HISS predicts that Ga on Si's site near the interface of amorphous SiO2 on amorphous InGaZnO4 (1.8 Å into the amorphous SiO2 from interface 2, at a site bonded to 4 O) (remark: one site in one model; shallow levels aren't counted) has an energetically favored charge state with the Fermi level at the top of the valence band of amorphous InGaZnO4 of 1 e and a stable charge state at the CBM of amorphous InGaZnO4 of -1 e.